Computed values

We ran r2SCAN+D3(BJ) on BaMgZnGa2 [I-4m2] and found that its density of states N(E) averaged over approximately EF ± 0.2 eV is 0.412 states/eV per atom. We ran HSE06 hybrid DFT on trigonal AgZrSe2 [P-3m1, no. 164] and found that its density of states N(E) averaged over approximately EF ± 0.2 eV is 0.361 states/eV per atom, its ⟨vF⟩ is 5.844 10⁵ m/s, its Hill shear modulus is 24.12 GPa, its polycrystalline Young's modulus (Hill) is 65.30 GPa, its elastic stiffness c11 is 120.0 GPa and its elastic stiffness c12 is 51.07 GPa. When hexagonal Ti4InSnC2 [P-6m2, no. 187] is calculated with AM05, the density of states N(E) averaged over approximately EF ± 0.2 eV is 0.376 states/eV per atom. We ran DFT-LDA on Cr3MnAl2 [P4mm] and found that its density of states N(E) averaged over approximately EF ± 0.2 eV is 0.667 states/eV per atom. We ran DFT (PBEsol) on V2GaC [R-3m] and found that its density of states N(E) averaged over approximately EF ± 0.2 eV is 0.598 states/eV per atom, its ⟨vF⟩ is 3.252 10⁵ m/s, its Hill shear modulus is 97.51 GPa, its polycrystalline Young's modulus (Hill) is 247.9 GPa, its direction-averaged ωp is 4.056 eV and its bare in-plane plasma frequency ωp,ab is 3.994 eV. We ran LAK on tetragonal YCuTl5 [P4/mmm, no. 123] (same cell size and shape as YCuIn5) (remark: doubtful) and found that its density of states N(E) averaged over approximately EF ± 0.2 eV is 0.455 states/eV per atom. When V4ZnAlC2 [P-6m2] (on the lattice of V4AuAlC2) is calculated with optB86b-vdW, the density of states N(E) averaged over approximately EF ± 0.2 eV is 0.602 states/eV per atom. When tetragonal Pd2Ag2Zn [I4/mmm, no. 139] is calculated with optB86b-vdW, the density of states N(E) averaged over approximately EF ± 0.2 eV is 0.246 states/eV per atom. We ran r2SCAN meta-GGA on orthorhombic ordered Mo0.25W0.75 [Immm, no. 71] and found that its density of states N(E) averaged over approximately EF ± 0.2 eV is 0.440 states/eV per atom and its ⟨vF⟩ is 7.604 10⁵ m/s. When FeCoAl2 [Fm-3m] (at 5 GPa) is calculated with DFT (PBEsol), the density of states N(E) averaged over approximately EF ± 0.2 eV is 0.889 states/eV per atom, the ⟨vF⟩ is 2.972 10⁵ m/s, the Hill shear modulus is 137.2 GPa, the polycrystalline Young's modulus (Hill) is 339.5 GPa, the elastic stiffness c11 is 356.1 GPa and the elastic stiffness c12 is 145.7 GPa. We ran DFT (PBEsol) on trigonal Eu2O2Se [P-3m1, no. 164] and found that its density of states N(E) averaged over approximately EF ± 0.2 eV is 1.934 states/eV per atom, its degree of spin polarisation around EF is 98.61 % and its maximum local spin moment is 6.136 μB. We ran WC on tetragonal LaScPt2Zn [I-4m2, no. 119] (+1.5% isotropic strain within the (001) plane) and found that its density of states N(E) averaged over approximately EF ± 0.2 eV is 0.739 states/eV per atom. When tetragonal LaCr2Si2C [P4/mmm, no. 123] (under uniaxial strain of +1% in the [001] direction, other dimensions fixed) is calculated with DFT (PBEsol), the density of states N(E) averaged over approximately EF ± 0.2 eV is 0.730 states/eV per atom, the E_strained − E_unstrained is 1.258 meV/atom and the uniaxial stress (tension positive) is 2.756 GPa. We ran LAK on tetragonal ZrAgZn2 [P4/mmm, no. 123] and found that its density of states N(E) averaged over approximately EF ± 0.2 eV is 0.564 states/eV per atom. When hexagonal VSe [P63/mmc, no. 194] (-0.8% isotropic strain within the (0001) plane) is calculated with LDA+SOC (remark: not the ground state), the density of states N(E) averaged over approximately EF ± 0.2 eV is 1.280 states/eV per atom, the maximum local spin moment is 2.032 μB and the largest magnitude of the atomic orbital moment μL is 0.044 μB. We ran DFT (PBEsol) on orthorhombic CaScNi2Al4 [Amm2, no. 38] and found that its density of states N(E) averaged over approximately EF ± 0.2 eV is 0.527 states/eV per atom, its Hill shear modulus is 54.60 GPa, its polycrystalline Young's modulus (Hill) is 136.1 GPa, its isotropic Poisson ratio (VRH) is 0.246, its polycrystalline longitudinal elastic wave velocity vl is 6.472 km s⁻¹ and its polycrystalline shear wave velocity is 3.754 km s⁻¹. When orthorhombic AgZnIn2 [Amm2, no. 38] is calculated with mBEEF, the density of states N(E) averaged over approximately EF ± 0.2 eV is 0.302 states/eV per atom and the ⟨vF⟩ is 12.29 10⁵ m/s. We ran r2SCAN meta-GGA on monoclinic SrLuO4 [Cm, no. 8] (remark: doubtful: a missing or small moment may come from starting with too little spin, or none) and found that its density of states N(E) averaged over approximately EF ± 0.2 eV is 1.113 states/eV per atom. We ran DFT-LDA on TiTaPtAl3 [Amm2] and found that its density of states N(E) averaged over approximately EF ± 0.2 eV is 0.464 states/eV per atom. We ran r2SCAN meta-GGA on Ta3Cr [Pm-3n] and found that its density of states N(E) averaged over approximately EF ± 0.2 eV is 0.850 states/eV per atom, its degree of spin polarisation around EF is -22.48 % and its maximum local spin moment is 2.640 μB. When Ni5Cu [P4/mmm] is calculated with BLYP, the density of states N(E) averaged over approximately EF ± 0.2 eV is 1.572 states/eV per atom, the degree of spin polarisation around EF is -75.75 % and the maximum local spin moment is 0.665 μB. We ran MS-PBEl on hexagonal MnAu5 [P-62m, no. 189] and found that its density of states N(E) averaged over approximately EF ± 0.2 eV is 0.348 states/eV per atom, its degree of spin polarisation around EF is -18.41 % and its maximum local spin moment is 4.250 μB. When hexagonal PtSn [P63/mmc, no. 194] (same cell size and shape as TiSn) is calculated with DFT (PBEsol), the density of states N(E) averaged over approximately EF ± 0.2 eV is 0.392 states/eV per atom and the ⟨vF⟩ is 8.881 10⁵ m/s. We ran rVV10 on CaF2-type NiSi2 and found that its density of states N(E) averaged over approximately EF ± 0.2 eV is 0.308 states/eV per atom and its ⟨vF⟩ is 6.966 10⁵ m/s.